* Y<sub>3</sub>Pd<sub>2</sub>Al<sub>9</sub> [Immm]: r2SCAN meta-GGA elastic constant (C44) 75.1 GPa, elastic constant (C55) 79.8 GPa, elastic constant (C66) 59.8 GPa
* Sr<sub>10</sub>FeRu<sub>4</sub>O<sub>20</sub> [I4/m]: r2SCAN+U site moments (Fe) 3.91 μB, site moments (Ru) 1.23 μB
* Ba<sub>2</sub>InF<sub>8</sub> [P-1]: r2SCAN meta-GGA other spins edge below the valence band top 0.01 eV, other spins edge above the conduction band bottom 4.64 eV
* ZnIn<sub>2</sub>Te<sub>2</sub>Se<sub>2</sub> [C2]: r2SCAN+rVV10 distance to the next valence band 0.27 eV